Calculated properties

[r2SCAN+U+rVV10] Cu14MgO16 (P-1), (001) surface: VBM depth below vacuum = 6.74 eV
[DFT-r2SCAN] Ba3Ir2O9 (R-3c), (01-12) surface plane: VBM depth below vacuum = 5.25 eV
[DFT-r2SCAN] La4O4TeSe (P4/mmm), (103) surface: VBM depth below vacuum = 3.29 eV
[r2SCAN+rVV10] K2ReO3 (Immm), (001) surface plane: VBM depth below vacuum = 2.04 eV
[r2SCAN+rVV10] Ba2PdO3 (Immm), (001) surface: VBM depth below vacuum = 2.39 eV
[DFT-r2SCAN] copper zinc silicon sulfide (Cmcm), (110) surface plane: VBM depth below vacuum = 5.08 eV
[DFT-r2SCAN] Sr4AgTa3O12 (P21/c), (010) surface: VBM depth below vacuum = 2.65 eV
[r2SCAN+rVV10] LiBi4S7 (C2/m), (11-2) surface plane: VBM depth below vacuum = 5.51 eV